* cubic molybdenum (Mo) [Im-3m, cubic], freestanding (100) thin film (t = 0.63 nm), slab of 4 atomic layers, ordered F adlayer (10.1 atoms/nm²) on the top surface: DFT (r2SCAN) z(F) − z(highest film atom) 1.43 Å, smallest F adatom–Mo nearest-neighbour separation 2.13 Å
* amorphous SiO2 film surface with an areal OH density of 4.1/nm², reaction O-H* + Ru(acac)2(CO)2 → O-Ru(acac)(CO)2* + Hacac (Ru(acac)2(CO)2 = bis(acetylacetonato)dicarbonylruthenium) at a full inhibitor layer of (dimethylamino)trimethylsilane (bound by SiMe3(NMe2) + H* → SiC3H9* + C2H7N; 2.8 per nm²), less one molecule per cell,, cell footprint 1.45 nm²: HSE06-D3(BJ)//r²SCAN+rVV10 (remark: not checked against measurements; one patch of a glass that a learned potential made; the slab has a lower form) ΔE, separated reactants → adsorbed products 0.03 eV, ΔE_rxn (separated reactants → separated products) 0.73 eV
* ZrB2 [P6/mmm], Co migration by the interstitial mechanism: RPBE on r²SCAN geometries (remark: not checked against measurements) in-plane migration barrier, (001) plane 1.60 eV, migration energy for three-dimensional diffusion 1.80 eV, energy of the true interstitial relative to the lowest-energy configuration, in which it occupies a host site 0.96 eV, interstitial migration energy Em along a path that never takes a substitutional site 0.64 eV
* t-Hf0.5Zr0.5O2 (100) slab in vacuum (P42/nmc, 8 cation layers), indexed with a = 3.6 Å, b = 3.6 Å, c = 5.2 Å, Hf and Zr on alternating planes, each surface with 3 × (2 F in place of one O) per 37 Å²: r²SCAN+rVV10 (remark: not checked against measurements; it may have no barrier to the lower form; only metastable) surface energy (mean of both faces, relative to the crystal and free HF and H2O at 0 K) -0.78 J/m2, energy with respect to the bulk monoclinic (P21/c) phase and isolated HF and H2O molecules at 0 K -129.9 meV per cation, ΔE above the lowest-energy configuration found for the same film 85 meV per cation, absolute vacuum-level difference between the two surfaces 0.65 eV